First-principles data

Crystal, Space group, Functional, Volume per atom [Å³ per atom]
tetragonal BeCdGe2P4, I-4, PET-OMAD-S (machine-learned potential), 19.6